{"formula": "Heusler LiPd2Ge", "sg": "No. 225", "case": "neutral V_Li defect, calculated in a cell of 32 atoms", "xc": "DFT-r2SCAN", "average outward displacement of the defect's nearest neighbors [angstrom]": -0.043, "maximum atomic displacement in the host lattice [angstrom]": 0.043}
{"formula": "ScLiSn", "sg": "F-43m", "case": "neutral Sc vacancy, 24-atom cell", "xc": "DFT-PBE", "average outward displacement of the defect's nearest neighbors [angstrom]": -0.863, "maximum atomic displacement in the host lattice [angstrom]": 0.863}
{"formula": "fluorite-type cobalt disilicide", "sg": "No. 225", "case": "neutral Si_Co defect, calculated in a cell of 24 atoms", "xc": "DFT-PBE", "average outward displacement of the defect's nearest neighbors [angstrom]": 0.143, "maximum atomic displacement in the host lattice [angstrom]": 0.143}
{"formula": "In4PAsSb2", "sg": "No. 156", "case": "neutral Sb_P defect, -0.75% biaxial epitaxial strain on (0001) (ordered-phase indexing), 32-atom simulation cell", "xc": "DFT-PBEsol", "average outward displacement of the defect's nearest neighbors [angstrom]": 0.177, "maximum atomic displacement in the host lattice [angstrom]": 0.276}
{"formula": "Sc3InN4", "sg": "Cmmm", "case": "neutral N vacancy (next to 1 In and 5 Sc), 32-atom cell", "xc": "DFT-PBEsol", "average outward displacement of the defect's nearest neighbors [angstrom]": 0.045, "maximum atomic displacement in the host lattice [angstrom]": 0.225}
{"formula": "BaAg2SnSe4", "sg": "I222", "case": "neutral Ag-on-Sn antisite, 32-atom cell", "xc": "DFT-r2SCAN", "average outward displacement of the defect's nearest neighbors [angstrom]": 0.042, "maximum atomic displacement in the host lattice [angstrom]": 0.181}
{"formula": "Zr2Ni", "sg": "No. 140", "case": "neutral V_Ni defect, calculated in a cell of 24 atoms", "xc": "DFT (LDA)", "average outward displacement of the defect's nearest neighbors [angstrom]": -0.001, "maximum atomic displacement in the host lattice [angstrom]": 0.076}
{"formula": "TiNbCN", "sg": "No. 160", "case": "neutral V_Nb defect, calculated in a cell of 28 atoms", "xc": "DFT-r2SCAN", "average outward displacement of the defect's nearest neighbors [angstrom]": 0.048, "maximum atomic displacement in the host lattice [angstrom]": 0.145}
{"formula": "ThAl3", "sg": "No. 194", "case": "neutral V_Al defect, calculated in a cell of 24 atoms", "xc": "DFT-r2SCAN", "average outward displacement of the defect's nearest neighbors [angstrom]": -0.014, "maximum atomic displacement in the host lattice [angstrom]": 0.055}
{"formula": "BaSr2Hf3O9", "sg": "No. 123", "case": "neutral V_Sr defect, calculated in a cell of 30 atoms", "xc": "DFT-PBEsol", "average outward displacement of the defect's nearest neighbors [angstrom]": 0.094, "maximum atomic displacement in the host lattice [angstrom]": 0.173}
{"formula": "Hf2ZrSn3N8", "sg": "No. 1", "case": "neutral Zr_Sn defect (site 2 of 3), calculated in a cell of 28 atoms", "xc": "DFT-PBEsol", "average outward displacement of the defect's nearest neighbors [angstrom]": 0.005, "maximum atomic displacement in the host lattice [angstrom]": 0.049}
{"formula": "Ba2ZrTiO6", "sg": "No. 225", "case": "neutral V_Ti defect, calculated in a cell of 40 atoms", "xc": "DFT (LDA)", "average outward displacement of the defect's nearest neighbors [angstrom]": 0.108, "maximum atomic displacement in the host lattice [angstrom]": 0.108}
{"formula": "Li2NbBiO6", "sg": "No. 146", "case": "neutral Bi_Nb defect, calculated in a cell of 40 atoms", "xc": "DFT-PBE", "average outward displacement of the defect's nearest neighbors [angstrom]": 0.125, "maximum atomic displacement in the host lattice [angstrom]": 0.174}
{"formula": "CoCu5", "sg": "No. 166", "case": "neutral Cu_Co defect, calculated in a cell of 24 atoms", "xc": "DFT-PBEsol", "average outward displacement of the defect's nearest neighbors [angstrom]": 0.021, "maximum atomic displacement in the host lattice [angstrom]": 0.022}
{"formula": "GeSi5N8", "sg": "I-4", "case": "neutral Si vacancy (site 2 of 2), 56-atom cell", "xc": "DFT (LDA)", "average outward displacement of the defect's nearest neighbors [angstrom]": 0.201, "maximum atomic displacement in the host lattice [angstrom]": 0.266}
{"formula": "Bi2Sb2Se3Te3", "sg": "Cm", "case": "neutral Bi-on-Sb antisite (site 1 of 2), 30-atom cell", "xc": "PBE+D3(BJ)", "average outward displacement of the defect's nearest neighbors [angstrom]": 0.050, "maximum atomic displacement in the host lattice [angstrom]": 0.073}
{"formula": "HfTaNbC3", "sg": "No. 107", "case": "neutral Ta_Hf defect, calculated in a cell of 30 atoms", "xc": "DFT-r2SCAN", "average outward displacement of the defect's nearest neighbors [angstrom]": -0.034, "maximum atomic displacement in the host lattice [angstrom]": 0.035}
{"formula": "AlCu", "sg": "R-3m", "case": "neutral Al vacancy, 32-atom cell", "xc": "DFT-PBEsol", "average outward displacement of the defect's nearest neighbors [angstrom]": -0.024, "maximum atomic displacement in the host lattice [angstrom]": 0.064}
{"formula": "cubic aluminum nitride", "sg": "No. 216", "case": "neutral V_N defect, calculated in a cell of 32 atoms", "xc": "DFT-PBEsol", "average outward displacement of the defect's nearest neighbors [angstrom]": 0.023, "maximum atomic displacement in the host lattice [angstrom]": 0.023}
{"formula": "ScAg2Al", "sg": "No. 225", "case": "neutral V_Sc defect, calculated in a cell of 32 atoms", "xc": "DFT-PBEsol", "average outward displacement of the defect's nearest neighbors [angstrom]": -0.383, "maximum atomic displacement in the host lattice [angstrom]": 0.846}
{"formula": "Ta2VC3", "sg": "No. 139", "case": "neutral Vac_V defect, calculated in a cell of 30 atoms", "xc": "DFT-r2SCAN", "average outward displacement of the defect's nearest neighbors [angstrom]": 0.053, "maximum atomic displacement in the host lattice [angstrom]": 0.193}
{"formula": "SiAl2", "sg": "No. 164", "case": "neutral V_Si defect, calculated in a cell of 27 atoms", "xc": "DFT-PBE", "average outward displacement of the defect's nearest neighbors [angstrom]": -0.126, "maximum atomic displacement in the host lattice [angstrom]": 0.307}
{"formula": "Sc2AlN3", "sg": "No. 71", "case": "neutral Al_Sc defect, calculated in a cell of 30 atoms", "xc": "DFT-PBE", "average outward displacement of the defect's nearest neighbors [angstrom]": -0.075, "maximum atomic displacement in the host lattice [angstrom]": 0.085}
{"formula": "In7Bi", "sg": "P-6m2", "case": "neutral In vacancy (site 1 of 3), 24-atom cell", "xc": "DFT-PBEsol", "average outward displacement of the defect's nearest neighbors [angstrom]": -0.066, "maximum atomic displacement in the host lattice [angstrom]": 0.186}
{"formula": "CdZnSn2O6", "sg": "R3", "case": "neutral Zn vacancy, 40-atom cell", "xc": "DFT-PBEsol", "average outward displacement of the defect's nearest neighbors [angstrom]": 0.113, "maximum atomic displacement in the host lattice [angstrom]": 0.151}
{"formula": "CoNi3Si8", "sg": "No. 221", "case": "neutral V_Si defect, calculated in a cell of 24 atoms", "xc": "DFT-PBEsol", "average outward displacement of the defect's nearest neighbors [angstrom]": 0.034, "maximum atomic displacement in the host lattice [angstrom]": 0.082}
{"formula": "ordered Mo3Ga0.5Al0.5", "sg": "No. 200", "case": "neutral Al_Ga defect, calculated in a cell of 32 atoms", "xc": "DFT-PBEsol", "average outward displacement of the defect's nearest neighbors [angstrom]": 0.000, "maximum atomic displacement in the host lattice [angstrom]": 0.004}
{"formula": "Ti3CN2", "sg": "No. 164", "case": "neutral V_C defect, calculated in a cell of 24 atoms", "xc": "DFT-r2SCAN", "average outward displacement of the defect's nearest neighbors [angstrom]": 0.074, "maximum atomic displacement in the host lattice [angstrom]": 0.075}
{"formula": "Ga4Al4P7As", "sg": "No. 156", "case": "neutral V_Al defect (site 2 of 4), calculated in a cell of 48 atoms", "xc": "DFT-PBEsol", "average outward displacement of the defect's nearest neighbors [angstrom]": -0.180, "maximum atomic displacement in the host lattice [angstrom]": 0.205}
{"formula": "thallium indium disulfide-II", "sg": "No. 166", "case": "neutral V_In defect, calculated in a cell of 28 atoms", "xc": "DFT-PBEsol", "average outward displacement of the defect's nearest neighbors [angstrom]": 0.190, "maximum atomic displacement in the host lattice [angstrom]": 0.195}
{"formula": "Ga4AlPAs4", "sg": "No. 1", "case": "neutral V_As defect (site 3 of 4), calculated in a cell of 30 atoms", "xc": "DFT-PBE", "average outward displacement of the defect's nearest neighbors [angstrom]": -0.248, "maximum atomic displacement in the host lattice [angstrom]": 0.437}
{"formula": "Li2TaNbO6", "sg": "No. 146", "case": "neutral V_Ta defect, calculated in a cell of 40 atoms", "xc": "DFT-PBE", "average outward displacement of the defect's nearest neighbors [angstrom]": 0.305, "maximum atomic displacement in the host lattice [angstrom]": 0.681}